DFT results

Fe2Ir (I4/mmm) by r2SCAN meta-GGA → energetic preference for ferromagnetism over the lowest-lying alternative ordering 61 meV per magnetic atom
Bi2VO5 (I4mm) by r²SCAN+rVV10 → energetic preference for ferromagnetism over the lowest-lying alternative ordering -30.9 meV per magnetic atom
WCo7P2 (I4/mmm) by r2SCAN meta-GGA → energetic preference for ferromagnetism over the lowest-lying alternative ordering 15 meV per magnetic atom
NaMn2HO2 (Cmc21) by r2SCAN meta-GGA → energetic preference for ferromagnetism over the lowest-lying alternative ordering -197 meV per magnetic atom
MgMn3Te4 (I-42m) by r²SCAN+rVV10 → energetic preference for ferromagnetism over the lowest-lying alternative ordering -224 meV per magnetic atom
BaLaNbVO6 (C2/m) by r2SCAN meta-GGA → energetic preference for ferromagnetism over the lowest-lying alternative ordering -91 meV per magnetic atom
ferric orthophosphate (FePO4) (C222) by r2SCAN meta-GGA (remark: the magnetic order is undecided) → energetic preference for ferromagnetism over the lowest-lying alternative ordering -29 meV per magnetic atom
Ba2NiFeO6 (P4/mmm) by r2SCAN meta-GGA → energetic preference for ferromagnetism over the lowest-lying alternative ordering 55 meV per magnetic atom